Computed values

r2SCAN gives AgAlSiO4 in I-4, No. 82 an average on-site force constant of Ag of 50 N/m, an average on-site force constant of Al of 454 N/m, an average on-site force constant of Si of 743 N/m and an average on-site force constant of O of 336 N/m.